Relaxed structures from a DFT study of Fe on Si's site at the C core of the Lomer edge dislocation in SiC (F-43m)

They can include metastable forms and reference structures, such as a clean host or a free molecule. Learned potentials proposed many of the starting structures, and made any amorphous part.

The defect in the dipole's cell (C280FeSi279, net moment 4 μB), relaxed in r2SCAN:
560
Lattice="15.3561 -15.482 -1.5404 15.3562 15.482 1.5401 0 0 12.3218" pbc="T T T"
Si 15.318 -13.818 0
C 16.971 -12.724 0
C 13.922 -12.647 0
Si 15.747 -9.397 0
Si 18.825 -9.446 0
Si 12.737 -9.32 0
Si 9.729 -9.208 0
C 20.428 -8.36 -0.001
C 14.276 -8.265 0
C 17.313 -8.306 0
C 8.187 -8.195 0
C 11.27 -8.208 0
Si 6.649 -5.162 0
Si 9.725 -5.162 0
Si 12.733 -5.073 0
Si 15.729 -4.99 0
Si 18.816 -4.95 0.001
Si 21.948 -4.9 0.007
Si 25.139 -4.9 0.007
C 8.187 -4.177 0
C 5.179 -4.059 0
C 11.196 -4.059 0
C 14.162 -3.907 0
C 17.21 -3.861 0.001
C 20.333 -3.794 0.003
C 23.543 -3.778 -0.017
C 26.753 -3.794 0.003
Si 7.038 -1.04 0
Si 9.336 -1.04 0
Si 4.179 -0.678 0
Si 12.195 -0.678 0
Si 1.13 -0.582 0
Si 15.244 -0.582 0
Si 18.344 -0.51 0.001
Si 28.743 -0.51 0.001
Si 21.517 -0.346 0.011
Si 25.57 -0.346 0.011
C 15.075 -14.903 1.541
Si 14.076 -11.562 1.541
Si 17.123 -11.632 1.541
C 18.759 -10.563 1.54
C 15.666 -10.489 1.541
C 12.678 -10.374 1.541
Si 8.187 -7.184 1.54
Si 11.272 -7.187 1.54
Si 14.286 -7.197 1.54
Si 17.322 -7.194 1.54
Si 20.426 -7.215 1.54
Si 23.543 -7.22 1.54
C 6.641 -6.177 1.54
C 9.734 -6.177 1.54
C 12.777 -6.119 1.54
C 15.786 -6.083 1.54
C 18.864 -6.078 1.54
C 21.98 -6.056 1.54
Si 8.187 -3.175 1.54
Si 5.252 -3.017 1.54
Si 11.122 -3.017 1.54
Si 14.034 -2.822 1.54
Si 17.081 -2.757 1.54
Si 20.231 -2.652 1.54
Si 26.857 -2.652 1.54
Fe 23.544 -2.469 1.54
C 6.772 -2.049 1.54
C 9.602 -2.049 1.54
C 3.934 -1.758 1.54
C 12.441 -1.758 1.54
C 15.453 -1.669 1.54
C 18.53 -1.608 1.54
C 28.557 -1.608 1.54
C 21.65 -1.423 1.54
C 25.437 -1.423 1.54
Si 6.235 1.434 1.54
Si 10.14 1.434 1.54
Si 3.05 1.598 1.54
Si 13.325 1.598 1.54
Si 16.413 1.664 1.54
Si 19.429 1.766 1.54
Si 27.658 1.766 1.54
Si 22.255 2.088 1.54
Si 24.832 2.088 1.54
C 8.187 2.407 1.54
C 4.781 2.655 1.54
C 11.594 2.654 1.54
C 14.759 2.758 1.54
C 17.808 2.834 1.54
C 20.699 3.049 1.54
C 26.388 3.049 1.54
C 23.544 3.325 1.54
Si 6.62 5.94 1.54
Si 9.754 5.94 1.54
Si 12.906 6.035 1.54
Si 15.984 6.084 1.54
Si 18.994 6.162 1.54
Si 22.002 6.274 1.54
C 8.187 7.105 1.54
C 11.302 7.122 1.539
C 14.418 7.176 1.54
C 17.455 7.217 1.54
C 20.461 7.274 1.54
Si 18.998 10.409 1.54
Si 12.915 10.532 1.541
Si 16.002 10.492 1.54
C 14.521 11.621 1.541
C 17.569 11.575 1.54
Si 15.316 -13.819 3.081
C 16.97 -12.725 3.081
C 13.921 -12.648 3.083
Si 15.747 -9.397 3.081
Si 18.825 -9.446 3.081
Si 12.737 -9.32 3.081
Si 9.729 -9.207 3.081
C 20.428 -8.36 3.082
C 14.276 -8.265 3.081
C 17.313 -8.306 3.081
C 8.187 -8.195 3.081
C 11.27 -8.207 3.081
Si 6.649 -5.162 3.081
Si 9.725 -5.162 3.081
Si 12.733 -5.073 3.081
Si 15.729 -4.99 3.081
Si 18.816 -4.949 3.08
Si 21.948 -4.9 3.073
Si 25.139 -4.9 3.074
C 8.187 -4.177 3.081
C 5.179 -4.059 3.081
C 11.196 -4.059 3.081
C 14.162 -3.907 3.08
C 17.21 -3.861 3.08
C 20.334 -3.793 3.077
C 23.544 -3.778 3.097
C 26.754 -3.794 3.077
Si 7.038 -1.04 3.081
Si 9.337 -1.04 3.081
Si 4.179 -0.678 3.081
Si 12.195 -0.678 3.081
Si 1.13 -0.582 3.08
Si 15.244 -0.582 3.08
Si 18.344 -0.51 3.079
Si 28.743 -0.51 3.079
Si 21.518 -0.346 3.07
Si 25.57 -0.346 3.07
C 5.898 0.377 3.081
C 10.476 0.377 3.081
C 2.802 0.515 3.081
C 13.572 0.515 3.081
C 16.656 0.579 3.081
C 19.74 0.689 3.087
C 27.347 0.689 3.087
C 22.722 1.069 3.079
C 24.365 1.069 3.079
Si 8.187 3.574 3.081
Si 4.907 3.759 3.081
Si 11.468 3.759 3.081
Si 14.607 3.849 3.081
Si 17.655 3.92 3.081
Si 20.608 4.1 3.081
Si 26.479 4.1 3.081
Si 23.544 4.288 3.081
C 6.596 4.78 3.081
C 9.779 4.78 3.081
C 12.971 4.919 3.081
C 16.065 4.993 3.081
C 19.053 5.108 3.081
C 22.013 5.27 3.081
C 25.074 5.27 3.081
Si 11.304 8.267 3.081
Si 14.409 8.287 3.081
Si 17.445 8.285 3.081
Si 20.459 8.295 3.081
C 9.751 9.426 3.081
C 12.867 9.403 3.081
C 15.945 9.398 3.081
C 18.954 9.363 3.081
Si 14.65 12.725 3.081
Si 17.697 12.66 3.081
C 16.278 13.813 3.081
C 15.067 -14.906 4.621
Si 14.075 -11.562 4.622
Si 17.122 -11.633 4.622
C 18.759 -10.563 4.622
C 15.665 -10.489 4.622
C 12.677 -10.374 4.621
Si 8.187 -7.183 4.621
Si 11.272 -7.187 4.621
Si 14.286 -7.196 4.621
Si 17.323 -7.194 4.621
Si 20.428 -7.211 4.622
Si 23.543 -7.214 4.621
C 6.641 -6.176 4.621
C 9.734 -6.176 4.621
C 12.777 -6.118 4.621
C 15.786 -6.083 4.621
C 18.865 -6.077 4.621
C 21.982 -6.048 4.624
Si 8.187 -3.175 4.621
Si 5.251 -3.017 4.621
Si 11.124 -3.017 4.621
Si 14.04 -2.822 4.621
Si 17.095 -2.759 4.62
Si 20.255 -2.667 4.616
Si 26.833 -2.667 4.616
Si 23.544 -2.501 4.595
C 6.771 -2.049 4.621
C 9.603 -2.049 4.621
C 3.93 -1.759 4.621
C 12.444 -1.759 4.621
C 15.463 -1.67 4.62
C 18.558 -1.611 4.619
C 28.529 -1.611 4.619
C 21.765 -1.473 4.611
C 25.322 -1.473 4.611
Si 6.234 1.434 4.621
Si 10.14 1.434 4.621
Si 3.048 1.597 4.621
Si 13.326 1.597 4.621
Si 16.415 1.663 4.621
Si 19.431 1.765 4.623
Si 27.657 1.765 4.623
Si 22.254 2.086 4.618
Si 24.833 2.086 4.618
C 8.187 2.407 4.621
C 4.78 2.654 4.621
C 11.595 2.654 4.621
C 14.761 2.757 4.621
C 17.81 2.834 4.623
C 20.7 3.049 4.622
C 26.387 3.049 4.622
C 23.544 3.323 4.621
Si 6.62 5.94 4.622
Si 9.754 5.94 4.622
Si 12.906 6.035 4.622
Si 15.984 6.085 4.621
Si 18.994 6.162 4.621
Si 22.002 6.274 4.621
C 8.187 7.105 4.622
C 11.302 7.122 4.622
C 14.418 7.176 4.621
C 17.455 7.217 4.621
C 20.461 7.275 4.621
Si 18.998 10.409 4.621
Si 12.915 10.532 4.62
Si 16.002 10.492 4.621
C 14.521 11.621 4.62
C 17.569 11.575 4.621
C 23.543 -3.695 6.147
Si 15.313 -13.821 6.161
C 13.916 -12.652 6.161
C 16.968 -12.726 6.161
Si 15.747 -9.396 6.161
Si 18.826 -9.445 6.162
Si 12.737 -9.319 6.161
Si 9.729 -9.207 6.161
C 20.43 -8.356 6.163
C 14.276 -8.264 6.161
C 17.314 -8.305 6.161
C 8.187 -8.195 6.161
C 11.27 -8.207 6.161
Si 6.649 -5.162 6.161
Si 9.726 -5.162 6.161
Si 12.734 -5.072 6.161
Si 15.731 -4.989 6.161
Si 18.819 -4.949 6.16
Si 21.961 -4.881 6.156
Si 25.126 -4.881 6.156
C 8.187 -4.177 6.161
C 5.178 -4.059 6.161
C 11.197 -4.059 6.161
C 14.164 -3.906 6.161
C 17.215 -3.86 6.161
C 20.339 -3.79 6.159
C 26.748 -3.791 6.159
Si 7.037 -1.04 6.161
Si 9.337 -1.04 6.161
Si 4.177 -0.678 6.161
Si 12.198 -0.678 6.161
Si 1.125 -0.583 6.161
Si 15.25 -0.583 6.161
Si 18.355 -0.516 6.16
Si 28.732 -0.515 6.16
Si 21.548 -0.361 6.158
Si 25.539 -0.361 6.158
C 5.897 0.376 6.161
C 10.478 0.376 6.161
C 2.798 0.514 6.161
C 13.576 0.514 6.161
C 16.664 0.576 6.161
C 19.759 0.674 6.161
C 27.328 0.674 6.161
C 22.725 1.069 6.16
C 24.362 1.069 6.16
Si 8.187 3.574 6.162
Si 4.906 3.759 6.162
Si 11.468 3.759 6.162
Si 14.608 3.849 6.162
Si 17.656 3.92 6.162
Si 20.609 4.1 6.161
Si 26.478 4.1 6.161
Si 23.544 4.287 6.161
C 6.596 4.781 6.162
C 9.779 4.78 6.162
C 12.972 4.919 6.162
C 16.066 4.993 6.162
C 19.053 5.108 6.162
C 22.013 5.27 6.161
C 25.074 5.27 6.161
Si 11.303 8.271 6.162
Si 14.408 8.288 6.161
Si 17.445 8.285 6.161
Si 20.459 8.295 6.161
C 9.749 9.434 6.164
C 12.866 9.405 6.161
C 15.944 9.399 6.161
C 18.954 9.363 6.161
Si 14.636 12.723 6.16
Si 17.691 12.66 6.161
C 16.268 13.812 6.161
C 15.067 -14.906 7.702
Si 14.075 -11.562 7.7
Si 17.122 -11.633 7.701
C 18.759 -10.563 7.701
C 15.665 -10.489 7.7
C 12.678 -10.374 7.701
Si 8.187 -7.183 7.701
Si 11.272 -7.187 7.701
Si 14.287 -7.196 7.701
Si 17.324 -7.193 7.701
Si 20.433 -7.205 7.701
Si 23.543 -7.208 7.701
C 6.64 -6.176 7.701
C 9.734 -6.176 7.701
C 12.778 -6.118 7.701
C 15.788 -6.082 7.701
C 18.867 -6.075 7.701
C 21.989 -6.034 7.701
Si 8.187 -3.175 7.701
Si 5.25 -3.017 7.701
Si 11.124 -3.017 7.701
Si 14.041 -2.822 7.701
Si 17.096 -2.759 7.701
Si 20.256 -2.667 7.701
Si 26.831 -2.667 7.701
Si 23.544 -2.522 7.701
C 6.771 -2.049 7.701
C 9.603 -2.049 7.701
C 3.929 -1.759 7.701
C 12.445 -1.759 7.701
C 15.465 -1.671 7.701
C 18.56 -1.612 7.701
C 28.527 -1.612 7.701
C 21.772 -1.479 7.701
C 25.315 -1.479 7.701
Si 6.233 1.434 7.701
Si 10.141 1.433 7.701
Si 3.046 1.596 7.702
Si 13.328 1.596 7.701
Si 16.418 1.661 7.701
Si 19.438 1.759 7.701
Si 27.649 1.759 7.701
Si 22.255 2.086 7.701
Si 24.833 2.086 7.701
C 8.187 2.407 7.702
C 4.779 2.654 7.702
C 11.595 2.654 7.702
C 14.763 2.756 7.701
C 17.815 2.83 7.701
C 20.701 3.048 7.701
C 26.386 3.048 7.701
C 23.544 3.322 7.701
Si 6.621 5.942 7.702
Si 9.754 5.942 7.702
Si 12.905 6.037 7.702
Si 15.983 6.085 7.702
Si 18.994 6.163 7.701
Si 22.002 6.275 7.701
C 8.187 7.108 7.703
C 11.3 7.125 7.703
C 14.417 7.177 7.702
C 17.454 7.217 7.701
C 20.461 7.275 7.701
Si 18.996 10.41 7.701
Si 12.912 10.533 7.701
Si 16 10.493 7.701
C 14.516 11.622 7.701
C 17.567 11.575 7.701
Si 15.316 -13.819 9.241
C 16.97 -12.725 9.241
C 13.921 -12.648 9.239
Si 15.747 -9.397 9.241
Si 18.826 -9.445 9.24
Si 12.737 -9.319 9.241
Si 9.729 -9.207 9.241
C 20.43 -8.357 9.24
C 14.276 -8.265 9.241
C 17.313 -8.305 9.241
C 8.187 -8.195 9.241
C 11.27 -8.207 9.241
Si 6.649 -5.162 9.242
Si 9.726 -5.162 9.242
Si 12.734 -5.072 9.242
Si 15.731 -4.989 9.242
Si 18.819 -4.949 9.242
Si 21.961 -4.881 9.246
Si 25.126 -4.881 9.247
C 8.187 -4.177 9.242
C 5.178 -4.059 9.242
C 11.197 -4.059 9.242
C 14.164 -3.907 9.242
C 17.214 -3.86 9.242
C 20.339 -3.791 9.243
C 26.748 -3.791 9.243
Si 7.037 -1.04 9.242
Si 9.337 -1.04 9.242
Si 4.177 -0.678 9.242
Si 12.198 -0.678 9.242
Si 1.125 -0.583 9.242
Si 15.25 -0.583 9.242
Si 18.355 -0.516 9.242
Si 28.732 -0.516 9.242
Si 21.548 -0.361 9.244
Si 25.539 -0.361 9.245
C 5.897 0.376 9.242
C 10.478 0.376 9.242
C 2.798 0.514 9.242
C 13.576 0.514 9.242
C 16.664 0.576 9.242
C 19.759 0.674 9.242
C 27.328 0.674 9.242
C 22.725 1.069 9.242
C 24.362 1.069 9.242
Si 8.187 3.575 9.241
Si 4.906 3.759 9.241
Si 11.468 3.759 9.241
Si 14.608 3.849 9.241
Si 17.656 3.92 9.24
Si 20.609 4.1 9.241
Si 26.478 4.1 9.241
Si 23.544 4.287 9.242
C 6.596 4.781 9.241
C 9.778 4.781 9.242
C 12.972 4.919 9.241
C 16.065 4.993 9.241
C 19.053 5.108 9.241
C 22.013 5.27 9.241
C 25.074 5.27 9.241
Si 11.298 8.277 9.242
Si 14.406 8.289 9.242
Si 17.444 8.286 9.242
Si 20.459 8.295 9.241
C 9.741 9.448 9.242
C 12.864 9.407 9.242
C 15.943 9.399 9.241
C 18.953 9.364 9.242
Si 14.634 12.723 9.242
Si 17.69 12.66 9.242
C 16.266 13.811 9.242
C 23.543 -3.695 9.256
C 15.075 -14.903 10.781
Si 14.076 -11.562 10.781
Si 17.123 -11.632 10.781
C 18.76 -10.563 10.781
C 15.666 -10.488 10.781
C 12.678 -10.374 10.781
Si 8.187 -7.184 10.782
Si 11.272 -7.187 10.782
Si 14.286 -7.197 10.781
Si 17.323 -7.194 10.781
Si 20.428 -7.211 10.781
Si 23.543 -7.214 10.782
C 6.641 -6.177 10.782
C 9.734 -6.177 10.782
C 12.777 -6.119 10.782
C 15.786 -6.083 10.781
C 18.865 -6.077 10.782
C 21.982 -6.048 10.778
Si 8.187 -3.175 10.782
Si 5.251 -3.017 10.782
Si 11.124 -3.017 10.782
Si 14.04 -2.822 10.782
Si 17.095 -2.759 10.783
Si 20.255 -2.667 10.786
Si 26.833 -2.667 10.787
Si 23.543 -2.501 10.808
C 6.771 -2.049 10.782
C 9.603 -2.049 10.782
C 3.93 -1.759 10.782
C 12.444 -1.759 10.782
C 15.463 -1.67 10.782
C 18.558 -1.611 10.784
C 28.529 -1.611 10.784
C 21.765 -1.473 10.791
C 25.322 -1.473 10.791
Si 6.234 1.434 10.782
Si 10.14 1.434 10.782
Si 3.048 1.597 10.782
Si 13.326 1.597 10.781
Si 16.415 1.663 10.781
Si 19.431 1.765 10.78
Si 27.657 1.765 10.78
Si 22.254 2.086 10.784
Si 24.833 2.086 10.784
C 8.187 2.407 10.781
C 4.78 2.654 10.781
C 11.594 2.654 10.781
C 14.761 2.757 10.781
C 17.81 2.834 10.779
C 20.7 3.049 10.781
C 26.387 3.049 10.781
C 23.544 3.323 10.781
Si 6.621 5.942 10.781
Si 9.754 5.942 10.781
Si 12.905 6.037 10.781
Si 15.983 6.085 10.781
Si 18.993 6.162 10.781
Si 22.002 6.274 10.781
C 8.187 7.108 10.781
C 11.3 7.125 10.78
C 14.417 7.177 10.781
C 17.454 7.217 10.781
C 20.46 7.275 10.781
Si 18.996 10.41 10.782
Si 12.912 10.533 10.783
Si 16 10.493 10.782
C 14.516 11.622 10.782
C 17.567 11.575 10.782
C 5.898 0.376 12.322
C 10.476 0.376 12.322
C 2.802 0.515 12.322
C 13.572 0.515 12.322
C 16.656 0.579 12.322
C 19.74 0.689 12.315
C 27.347 0.689 12.315
C 22.722 1.069 12.323
C 24.365 1.069 12.323
Si 8.187 3.575 12.321
Si 4.907 3.759 12.321
Si 11.468 3.759 12.322
Si 14.607 3.85 12.321
Si 17.655 3.92 12.321
Si 20.608 4.1 12.322
Si 26.479 4.1 12.322
Si 23.544 4.288 12.321
C 6.596 4.781 12.321
C 9.778 4.78 12.321
C 12.971 4.919 12.321
C 16.065 4.993 12.321
C 19.053 5.108 12.322
C 22.013 5.27 12.321
C 25.074 5.27 12.321
Si 11.303 8.271 12.321
Si 14.408 8.288 12.322
Si 17.445 8.285 12.322
Si 20.459 8.295 12.322
C 9.749 9.434 12.319
C 12.866 9.405 12.322
C 15.944 9.399 12.322
C 18.954 9.363 12.322
Si 14.636 12.723 12.323
Si 17.691 12.66 12.322
C 16.268 13.812 12.323
